DFT results

Q: What does GAM give for a (001)-oriented surface of monoclinic Ca4IrZn in #15 (thickness t = 11.0 Å)?
A: The work function is 2.83 eV.

Q: What does r²SCAN give for a (001)-oriented surface of orthorhombic AuCa6Pt5 in #71 (thickness t = 7.3 Å)?
A: The work function is 3.09 eV.

Task: estimate the BEEF-vdW result for a (100)-oriented surface of tetragonal CaNiRuSi2 in #119 (thickness t = 5.9 Å).
Answer: work function 4.38 eV

Task: estimate the GGA-PBEsol result for the (11-20) surface of KIrF6 in R-3m (3.8 Å film).
Answer: work function 6.68 eV

Task: estimate the GGA-PBEsol result for a (110)-oriented slab of Cu2InMg (around 11 angstroms thick, outermost copper swapped out for silver).
Answer: work function 4.32 eV

Q: What does r2SCAN+rVV10 give for a (10-11)-oriented surface of hexagonal tricopper germanide in #194 (thickness t = 12.2 Å)?
A: The work function is 4.57 eV.
Experiment gives Cu3Ge (ε1, orthorhombic, Pmmn) a work function of 4.47 eV (film, epitaxial on c-plane sapphire, average, calibrated against HOPG, KPFM).

Task: estimate the r²SCAN result for a (110)-oriented surface of tetragonal Ga2Y3Zn in #123 (thickness t = 5.0 Å).
Answer: work function 3.25 eV

Q: What does LDA give for a (100)-oriented slab of BaPdRhSb2 (slab thickness of about 9 Å, surface indexed in the ordered cell)?
A: The work function is 4.07 eV.

Task: estimate the LDA result for the (110) surface of Co4ZnGa3 in P4/mmm (10.0 Å film).
Answer: work function 5.08 eV

Q: What does r²SCAN give for a (010)-oriented surface of monoclinic MgPt2Si2 in #12 (thickness t = 10.3 Å)?
A: The work function is 4.35 eV.

Task: estimate the GGA-PBEsol result for a (001)-oriented surface of orthorhombic AgAu8In2 in #71 (thickness t = 11.8 Å).
Answer: work function 4.68 eV

Task: estimate the BLYP result for a (010)-oriented surface of orthorhombic Co2CuPt2 in #44 (thickness t = 7.2 Å).
Answer: work function 4.58 eV

Task: estimate the HISS result for a (001)-oriented surface of tetragonal Mg2PdSn2 in #141 (thickness t = 14.7 Å).
Answer: work function 4.13 eV

Q: What does r²SCAN give for a (100)-oriented surface of tetragonal CaGa3Rh in #107 (thickness t = 6.3 Å)?
A: The work function is 3.88 eV.

Q: What does LDA give for a (100)-oriented surface of tetragonal Bi3La in #139 (thickness t = 9.4 Å)?
A: The work function is 3.91 eV.

Task: estimate the optB88-vdW result for a sheet of ZrSnSe4 in Pmn21 (3 layers).
Answer: work function 6.09 eV